Calculated properties

Calculations on Ga in place of one Co atom 3.0 Å below the Co/Si-terminated CoSi(100) surface with r2SCAN+rVV10 on rescaled rev-vdW-DF2 geometries (remark: the same calculation in rev-vdW-DF2 missed its lab check on pure metals; the slab may have a lower magnetic state; metastable, as a structure with a displaced host atom lies lower) yield a segregation energy relative to the equivalent site 4.3 Å below the surface (negative if this site is favored) of -0.51 eV.
Calculations on P_Rh in RhSi(011) (structure type MnP, Si termination, depth 0.5 Å) (b < a < c setting, P relaxes off-site) with BEEF-vdW on rescaled rev-vdW-DF2 geometries (remark: the same calculation in rev-vdW-DF2 missed its lab check on pure metals; reference state: a whole plane shifted sideways, so it may depend on the slab's size) yield a segregation energy relative to the equivalent site 3.3 Å below the surface (negative if this site is favored) of -1.29 eV.
Calculations on Na_i at a (110) anti-phase boundary (APB) in cubic InAs in F-43m (after in-plane rigid-body translation from the ideal configuration, in the +1 charge state) with PBEsol on r2SCAN geometries (remark: not checked against measurements) yield an E_seg at the most favorable fault site, negative for attraction to the fault of 0.053 eV and a ΔE_seg (most favorable site near the fault, negative = segregation favored) of -0.019 eV.
Calculations on substitutional V on the Ru site at the maximum of the generalized stacking fault energy (GSFE) curve for 1/3[-12-10] slip on the (10-10) plane in hexagonal Ru in P63/mmc with PBEsol on r2SCAN geometries (remark: not checked against measurements; the reference site may not be converged) yield an E_seg at the site nearest the fault plane, negative for binding of -0.132 eV and a ΔE_seg (most favorable site near the fault, negative = segregation favored) of -0.252 eV.
Calculations on Al_Zn at the ISF on the (111) plane in cubic ZnSe in F-43m (charge state +1) with HSE06 on r2SCAN geometries (remark: not checked against measurements) yield a dopant segregation energy at the site closest to the fault plane, taken from the side of the polar fault with the lower dopant energy, negative values meaning segregation is favored of 0.000 eV and a minimum segregation energy over sites near the planar fault, for the side of the polar fault on which the defect has the lower energy, negative if bound to the fault of -0.010 eV.
With RPBE on r2SCAN geometries, we obtain for Hf solute atom at an W lattice site, coherent TB on (112), in cubic W in Im-3m (remark: not checked against measurements) an E_seg at the site nearest the fault plane, negative for binding of -0.075 eV.
Calculations on Ru in place of one Si atom 3.1 Å below the Ni-terminated δ-Ni2Si(100) surface (axes b < a < c) with RPBE on rescaled rev-vdW-DF2 geometries (remark: the same calculation in rev-vdW-DF2 missed its lab check on pure metals; a whole plane shifted sideways, so it may depend on the slab's size; reference state: metastable, as a structure with a displaced host atom lies lower) yield a segregation energy relative to the equivalent site 3.5 Å below the surface (negative if this site is favored) of -0.18 eV.
Calculations on Bi substituting for N at the I1 intrinsic stacking fault on (0001) in hexagonal GaN in P63mc (charge state 0) with DFT (r2SCAN) (remark: not checked against measurements) yield an E_seg at the site nearest the fault plane, negative for binding of -0.054 eV, a ΔE_seg (most favorable site near the fault, negative = segregation favored) of -0.087 eV and a Δγ per 1% of sites (dilute random solution estimate) of -1.2 mJ/m².
With HSE06 on r2SCAN geometries, we obtain for In_Al at the ISF on the (111) plane in cubic AlAs in F-43m (charge state 0) (remark: not checked against measurements) an E_seg at the site nearest the fault plane, negative for binding of -0.014 eV.
With HSE06 on r2SCAN geometries, we obtain for P on Sb's site at the coherent twin boundary on (111) in GaSb in F-43m (a rotation twin, charge 0) (remark: not checked against measurements) an E_seg at the site nearest the fault plane, negative for binding of 0.018 eV and a ΔE_seg (most favorable site near the fault, negative = segregation favored) of 0.001 eV.
With RPBE on rescaled r2SCAN geometries (VASP), we obtain for Bi_Ag at the ISF on the (111) plane in cubic Ag in Fm-3m (remark: not checked against measurements) an E_seg at the site nearest the fault plane, negative for binding of -0.030 eV.
Calculations on phosphorus replacing oxygen at the prismatic stacking fault on the (11-20) plane in hexagonal ZnO in P63mc (R = 1/2[1-101], q = -1) with HSE06 on r2SCAN geometries (remark: not checked against measurements) yield an E_seg at the site nearest the fault plane, negative for binding of -0.284 eV.
Calculations on Tl on Ge's site at the I3 (T2) stacking fault on (0001) in Ge in P63/mmc (charge -1) with r2SCAN (VASP) (remark: not checked against measurements) yield an E_seg at the site nearest the fault plane, negative for binding of -0.006 eV.
With BEEF-vdW on rescaled rev-vdW-DF2 geometries, we obtain for the tetragonal MoSi2(110) surface (Mo/Si-terminated) containing one B-on-Mo point defect 0.1 Å deep (boron relaxes away from the ideal site) (remark: the same calculation in rev-vdW-DF2 missed its lab check on pure metals; reference state: metastable, as the impurity lies lower away from the site) a segregation energy relative to the equivalent site 4.6 Å below the surface (negative if this site is favored) of -2.90 eV.
Calculations on Mn solute atom at an Al lattice site near the I2 SF on (0001) of hexagonal AlN in P63mc (charge state -1) with PBEsol on r2SCAN geometries (remark: not checked against measurements) yield a dopant segregation energy at the site closest to the fault plane, taken from the side of the polar fault with the lower dopant energy, negative values meaning segregation is favored of 0.016 eV and a minimum segregation energy over sites near the planar fault, for the side of the polar fault on which the defect has the lower energy, negative if bound to the fault of -0.075 eV.
Calculations on Sc on Ru's site at the antiphase boundary on (112) in RuAl in Pm-3m (with a shift of 1/2[11-1], after sliding sideways from the ideal structure) with RPBE on r2SCAN geometries (remark: not checked against measurements) yield an E_seg at the site nearest the fault plane, negative for binding of -0.740 eV.
With DFT (r2SCAN), we obtain for Te solute atom at an Ta lattice site, coherent TB on (112), in cubic Ta in Im-3m (with an in-plane translation away from the ideal structure) (remark: not checked against measurements; the reference site may not be converged) an E_seg at the site nearest the fault plane, negative for binding of -0.155 eV.
With PBEsol on rescaled r2SCAN geometries (VASP), we obtain for B_Si at the (4,4) quadruple Shockley stacking fault (4SSF) on (0001) in hexagonal SiC in P63mc (4H polytype, Zhdanov symbol read towards the Si-terminated face, charge state q = -1) (remark: not checked against measurements; uncertain by about 0.01 eV from the potential step across the fault) a segregation energy (on the site nearest the fault plane, negative if bound, from the bulk's hexagonal site, from the side of the polar fault on which the guest's energy is lower) of 0.131 eV and a segregation energy (on the lowest site near the fault, negative if bound, from the bulk's hexagonal site, from the side of the polar fault on which the guest's energy is lower) of 0.109 eV.
Calculations on Zr on In's site at the inversion domain boundary of the type IDB* on (10-10) in InN in P63mc (charge +1) with PBEsol on r2SCAN geometries (remark: not checked against measurements) yield an E_seg at the site nearest the fault plane, negative for binding of -0.004 eV and a ΔE_seg (most favorable site near the fault, negative = segregation favored) of -0.125 eV.
With RPBE on r2SCAN geometries, we obtain for Mg solute atom at an Pt lattice site, coherent TB on (111), in cubic Pt in Fm-3m (remark: not checked against measurements) an E_seg at the site nearest the fault plane, negative for binding of 0.008 eV and a ΔE_seg (most favorable site near the fault, negative = segregation favored) of -0.045 eV.
Calculations on Mg_Cu at the unstable stacking fault along the 1/6[11-2] slip path on (111) in cubic Cu in Fm-3m with DFT (r2SCAN) (remark: not checked against measurements) yield an E_seg at the site nearest the fault plane, negative for binding of -0.075 eV and a Δγ per 1% of sites (dilute random solution estimate) of -3.7 mJ/m².
Calculations on Ga substituting for Al at the (110) antiphase boundary in cubic NiAl in Pm-3m (R = 1/2[1-11], after in-plane sliding away from the ideal structure) with RPBE on r2SCAN geometries (remark: not checked against measurements) yield an E_seg at the site nearest the fault plane, negative for binding of -0.120 eV.
With RPBE on r2SCAN geometries, we obtain for Li_Ir at the ISF on the (111) plane in cubic Ir in Fm-3m (remark: not checked against measurements) an E_seg at the site nearest the fault plane, negative for binding of -0.360 eV.
Calculations on Se solute atom at an N lattice site, coherent TB on (111), in cubic BN in F-43m (rotational twin, defect charge q = +1) with PBEsol on r2SCAN geometries (remark: not checked against measurements) yield a dopant segregation energy at the site closest to the fault plane, taken from the side of the polar fault with the lower dopant energy, negative values meaning segregation is favored of -0.169 eV.